Computed values

Calculations on Sn3WO6 (No. 15) with a photodiode's simulation (drift-diffusion, with HSE06's gap and AMSET on r²SCAN's bands) yield a PD bandwidth of 3.29 GHz, a η × f_3dB of 3.24 GHz and a photocurrent density at saturation of 2095.0 A/cm².